DFT results

1. polar o-ZrO$_{2}$ with 6.25% of the cations replaced by La and 1.56% of the O sites left vacant as compensation, (111) film at +1% biaxial strain, one quasi-random Zr30La2O63 cell, uniform polarization reversal with oxygen crossing the cation planes, through Pbcm: HSE06 on r²SCAN+rVV10 geometries theoretical bandgap energy (at the transition state) 4.90 eV
2. polar o-Hf$_{0.5}$Zr$_{0.5}$O$_{2}$ with 6.25% of the cations replaced by Er and 1.56% of the O sites left vacant as compensation, (111) film at 0% biaxial strain, one quasi-random Hf15Zr15Er2O63 cell, uniform polarization reversal with oxygen crossing the cation planes, through Pbcm: HSE06 on r²SCAN+rVV10 geometries (remark: 4f levels left out) theoretical bandgap energy (at the transition state) 4.88 eV
3. SnSe$_{2}$ monolayer on a polar single-layer CuBiP$_{2}$Se$_{6}$ substrate, √3×√3 on 1×1 cells, rotated by 30°, the polar layer strained to fit, the polar layer's dipole away from SnSe2, which lies on its side without the Cu: HSE06 on r²SCAN+rVV10 geometries (remark: not checked against measurements) theoretical bandgap energy 1.35 eV
4. polar o-ZrO$_{2}$ with 6.25% of the cations replaced by Nd and 1.56% of the O sites left vacant as compensation, (001) film at -2% biaxial strain, one quasi-random Zr30Nd2O63 cell, uniform polarization reversal with oxygen crossing the cation planes, through Pbcm: HSE06 on r²SCAN+rVV10 geometries (remark: 4f levels left out) theoretical bandgap energy (at the transition state) 4.80 eV